Compound & System & Functional & Ionisation energy [eV] \\
\hline
Al$_4$PAs$_2$Sb & film, in (11$\bar{2}$0) orientation,, thickness t ≈ 8 Å (ordered-cell indices), N substitution at the outermost Sb sites & DFT (PBE) & 5.18 \\